Simulation summary

| crystal | case | functional | remark | dissociation energy at 0 K [eV] |
|---|---|---|---|---|
| the gas-phase dissociation La(iPr-fmd)3 → La(iPr-fmd)2 + iPr-fmd | iPr-fmd: N,N'-diisopropylformamidinato | PBE0-D3(BJ)//ωB97X-D3(BJ) | not checked against measurements | 4.84 |
| removal of N₂ from gaseous W(CO)₃(N₂) to leave W(CO)₃ | - | CCSD(T)//ωB97X-D3(BJ) | not checked against measurements | 0.93 |
| gas-phase dissociation PMe2(SiMe3) → PMe2 + SiMe3 | - | PBE0-D3(BJ)//ωB97X-D3(BJ) | not checked against measurements | 2.96 |
| Cl atom loss from gaseous Ta(SiH₃)Cl₄ to form Ta(SiH₃)Cl₃ | - | CCSD(T)//ωB97X-D3(BJ) | not checked against measurements | 3.85 |
| the gas-phase dissociation CoCp(CO)(py) → CoCp(CO) + pyridine | py: pyridine | PBE0-D3(BJ)//ωB97X-D3(BJ) | not checked against measurements; the double hybrid and the other functionals disagree; a ground state's spin is unsure | 0.62 |
| gas-phase dissociation VPhCl3 → VCl3 + Ph | - | B2GP-PLYP-D3(BJ)//ωB97X-D3(BJ) | not checked against measurements | 2.57 |
| the gas-phase dissociation Mo(vtms)(CO)5 → Mo(CO)5 + SiMe3(vinyl) | vtms: vinyltrimethylsilane | PBE0-D3(BJ)//ωB97X-D3(BJ) | not checked against measurements | 1.25 |
| Fe(CO)₃(py) → Fe(CO)₃ + py in the gas phase | py: pyridine | ωB97M-V//ωB97X-D3(BJ) | not checked against measurements | 1.31 |
| gas-phase dissociation ZnCpMe → ZnMe + Cp | - | CCSD(T)//ωB97X-D3(BJ) | not checked against measurements | 3.39 |
| the gas-phase dissociation NbCl5(PMe3) → NbCl4(PMe3) + Cl | - | B2GP-PLYP-D3(BJ)//ωB97X-D3(BJ) | not checked against measurements | 3.11 |
| gas-phase dissociation ScCl3(PMe3) → ScCl3 + PMe3 | - | PBE0-D3(BJ)//ωB97X-D3(BJ) | not checked against measurements | 1.66 |
| gas-phase dissociation CoCp(C2Me2)(CO) → CoCp(C2Me2) + CO | C2Me2: 2-butyne | r²SCAN-D4//ωB97X-D3(BJ) | not checked against measurements; the double hybrid and the other functionals disagree; a ground state's spin is unsure | 1.44 |
| the gas-phase dissociation YH(OiPr)2 → YH(OiPr) + OiPr | - | ωB97M-V//ωB97X-D3(BJ) | not checked against measurements | 5.04 |
| gas-phase dissociation InPhCl2 → InCl2 + Ph | - | CCSD(T)//ωB97X-D3(BJ) | not checked against measurements | 3.19 |
| gas-phase dissociation MnCp(CO)(SMe2) → MnCp(SMe2) + CO | - | r²SCAN-D4//ωB97X-D3(BJ) | not checked against measurements | 2.13 |
| gas-phase dissociation Co(CO)(NO)(CNMe) → Co(CO)(NO) + CNMe | CNMe: methyl isocyanide | CCSD(T)//ωB97X-D3(BJ) | not checked against measurements; some of this molecule's thresholds have a large triples correction | 1.87 |
| gas-phase dissociation SbCl2(NHtBu) → SbCl(NHtBu) + Cl | - | B2GP-PLYP-D3(BJ)//ωB97X-D3(BJ) | not checked against measurements | 3.47 |
| gas-phase dissociation SeCl(OSiMe3) → Se(OSiMe3) + Cl | - | PBE0-D3(BJ)//ωB97X-D3(BJ) | not checked against measurements | 2.69 |
| gas-phase dissociation IrCp(CO)(thf) → IrCp(thf) + CO | thf: tetrahydrofuran | ωB97M-V//ωB97X-D3(BJ) | not checked against measurements; far from the other functionals; a ground state's spin is unsure | 2.70 |
| gas-phase dissociation PMe2(NEtMe) → PMe2 + NEtMe | - | ωB97M-V//ωB97X-D3(BJ) | not checked against measurements | 2.97 |
| H atom loss from gaseous SeH(NiPr₂) to form Se(NiPr₂) | - | CCSD(T)//ωB97X-D3(BJ) | not checked against measurements | 2.61 |
| SeH–N(SiMe3)2 bond cleavage in gaseous SeH[N(SiMe3)2], releasing N(SiMe3)2 | hmds: bis(trimethylsilyl)amido | B2GP-PLYP-D3(BJ)//ωB97X-D3(BJ) | not checked against measurements | 2.61 |
| removal of SiH₃ from gaseous Rh(SiH₃)(CO)₃ to leave Rh(CO)₃ | - | CCSD(T)//ωB97X-D3(BJ) | not checked against measurements | 2.93 |
| the gas-phase dissociation YCl2(OtBu) → YCl(OtBu) + Cl | - | PBE0-D3(BJ)//ωB97X-D3(BJ) | not checked against measurements | 5.20 |